Computed values

We ran PBEsol on r2SCAN+rVV10 geometries on a shorted capacitor of polar (Pca21) Hf0.5Zr0.5O2 (111) between Ir(111) electrodes (6 cation planes thick, ordered alloy, fcc Ir strained to fit the film, abrupt single-domain model, polarization counted from cubic fluorite, polarized from bottom to top, with one O vacancy just above cation plane 5 from the bottom (by its place in the cubic fluorite), on a site that is fourfold in the bulk, one per 45 Å², neutral cell) (remark: not checked against measurements) and found that its formation energy of a vacancy with respect to O2 at 0 K, without correction is 5.32 eV.